Calculated properties

BiZnAlSe4 (bismuth zinc aluminum selenide) [P4/nnc, No. 126], (111) surface plane by r²SCAN+rVV10 (remark: perhaps lowered by a distortion) → surface energy 0.41 J/m2
Pt2TiO6 [Pbcn] by HSE06 → calculated least direct gap 2.76 eV, calculated band gap with spin-orbit coupling 2.69 eV
Cs2HgSbCl6 [Fm-3m] by r²SCAN+rVV10 → magnetic moment 0.00 μB/atom
YZrN2 (yttrium zirconium nitride) [P63/mmc, No. 194] by r²SCAN+rVV10 → volume 13.1 Å³/atom
ordered Hg0.25Cd0.5Zn0.25As [P21, No. 4] by HSE06 → calculated band gap 0.46 eV
BiNbO4 (bismuth niobium oxide) [C2/c, No. 15] by r2SCAN → density 7.68 g/cm³, cohesive energy 5.61 eV/atom [expt.: BiNbO4 (phase not stated): density = 7.297 g/cm³ (from XRD lattice parameters)]
GaMoO3 (gallium molybdenum oxide) [C2/m, No. 12], temperature: 300 by Boltzmann equation in PET-OMat, on a structure that the potential relaxed and DFT didn't → share of the lattice thermal conductivity that is tunnelling between modes at 300 K by the Boltzmann equation in a learned potential 0.47 %, share of the heat-carrying phonons' scattering that is by four-phonon collisions at 300 K by the Boltzmann equation in a learned potential 4.3 %, free path beyond which half of the heat is carried at 300 K by the Boltzmann equation in a learned potential 130.2 nm, lattice thermal conductivity along a at 300 K by the Boltzmann equation in a learned potential 23.77 W/(m K), lattice thermal conductivity along b at 300 K by the Boltzmann equation in a learned potential 47.26 W/(m K), lattice thermal conductivity along c at 300 K by the Boltzmann equation in a learned potential 27.75 W/(m K)
CrGeTaN4 [P4122, No. 91] by HSE06 → calculated band gap 1.45 eV
YRuSi3 (yttrium ruthenium silicide) [Cmmm, No. 65] by r2SCAN → volume 17.9 Å³/atom
TlNbI3BrCl2(01-1) [P1, No. 1] by r²SCAN+rVV10 → surface energy 0.17 J/m2
ErInO3 (erbium indium oxide) [R3c, No. 161] by r2SCAN → bulk modulus 164 GPa
SnRe2O6 (tin rhenium oxide) [P-31m, No. 162] by r2SCAN → shear modulus 129 GPa, Young's modulus 330 GPa